{"formula": "GaAlPSb", "sg": "R3m, rhombohedral", "xc": "GGA-PBEsol", "lowest optical phonon at the zone centre (negative if imaginary) [cm⁻¹]": 66.29}
{"formula": "BaB6", "sg": "Pm-3m", "xc": "PBE+D3(BJ)", "lowest optical phonon at the zone centre (negative if imaginary) [cm⁻¹]": 194.9}
{"formula": "AlSn", "sg": "P6_3/mmc, hexagonal", "case": "at the lattice parameters of GaSn", "xc": "GGA-PBE", "lowest optical phonon at the zone centre (negative if imaginary) [cm⁻¹]": 87.01}
{"formula": "Ta2VMoC2", "sg": "P3m1, trigonal", "xc": "PET-OMAD-S (machine-learned potential)", "lowest optical phonon at the zone centre (negative if imaginary) [cm⁻¹]": 56.30}
{"formula": "FeNi2O3", "sg": "P-3m1, trigonal", "xc": "SevenNet-l3i5 (machine-learned potential)", "remark": "not the ground state", "lowest optical phonon at the zone centre (negative if imaginary) [cm⁻¹]": 142.0}
{"formula": "HfGeSi", "sg": "F222, orthorhombic", "xc": "PET-OMat-S (machine-learned potential)", "lowest optical phonon at the zone centre (negative if imaginary) [cm⁻¹]": 103.4}
{"formula": "HfMoSi4", "sg": "Cmme", "xc": "PET-OMAD-S (machine-learned potential)", "lowest optical phonon at the zone centre (negative if imaginary) [cm⁻¹]": 87.79}
{"formula": "InGaSSe", "case": "ultrathin sheet, under an in-plane biaxial strain of -1.5%", "xc": "GGA-PBE", "lowest optical phonon at the zone centre (negative if imaginary) [cm⁻¹]": 50.87}
{"formula": "CdZn3SeTe3", "sg": "P3m1, trigonal", "case": "at a pressure of 1.5 GPa", "xc": "MACE-MPA-0 (machine-learned potential)", "lowest optical phonon at the zone centre (negative if imaginary) [cm⁻¹]": 27.06}
{"formula": "hcp Cd", "sg": "P63/mmc", "case": "-1.5% biaxial strain in the (10-10) plane", "xc": "GGA-PBEsol", "lowest optical phonon at the zone centre (negative if imaginary) [cm⁻¹]": 38.64}
{"formula": "Ti6GaAlC2", "sg": "P4/mmm, tetragonal", "xc": "GGA-PBEsol", "lowest optical phonon at the zone centre (negative if imaginary) [cm⁻¹]": 150.1}
{"formula": "ditantalum pentoxide (Ta2O5)", "sg": "Cmmm, orthorhombic", "case": "(001) biaxial strain, ε = +2.25%", "xc": "r²SCAN", "lowest optical phonon at the zone centre (negative if imaginary) [cm⁻¹]": -105.0, "mean electronic relative permittivity": 4.915, "long-wavelength refractive index (mean over directions)": 2.217, "experiment": "unstrained Ta2O5 (phase not stated): electronic permittivity 4.84 (from refractive index squared), refractive index 2.28 (at 400 nm)"}
{"formula": "Zr2Ta3C5", "sg": "C2/m, monoclinic", "xc": "MACE-MPA-0 (machine-learned potential)", "lowest optical phonon at the zone centre (negative if imaginary) [cm⁻¹]": 101.5}
{"formula": "full-Heusler VFe2Al", "case": "(110) biaxial strain, ε = +2%", "xc": "r²SCAN", "lowest optical phonon at the zone centre (negative if imaginary) [cm⁻¹]": 234.3}
{"formula": "HfZr", "sg": "P-6m2", "case": "-4.5% biaxial strain in the (0001) plane", "xc": "PET-OMAD-S (machine-learned potential)", "lowest optical phonon at the zone centre (negative if imaginary) [cm⁻¹]": 51.36}
{"formula": "BaSrO2", "sg": "R-3m", "case": "+2.25% shear strain between [0001] and [11-20]", "xc": "rigid-ion Morse (force field)", "lowest optical phonon at the zone centre (negative if imaginary) [cm⁻¹]": 100.6}